{"compound": "Li3SrOsN3", "space_group": "R-3", "method": "DFT (r2SCAN)", "hole eff. mass (ab plane) [m_0]": 2.6, "c-axis hole effective mass [m_0]": 3.4}
{"compound": "Ba4Re2O9(BO3)", "space_group": "Cm", "method": "DFT (r2SCAN)", "hole effective mass along b [m_0]": 9.2, "a-axis hole mass mh,a [m_0]": 43}
{"compound": "Ca4SnTe5", "space_group": "I4/mmm", "method": "r²SCAN+rVV10", "hole eff. mass (ab plane) [m_0]": 0.076}
{"compound": "rubidium zinc phosphide (RbZn₄P₃)", "space_group": "No. 123", "method": "DFT (r2SCAN)", "hole eff. mass (ab plane) [m_0]": 0.45, "c-axis hole effective mass [m_0]": 11}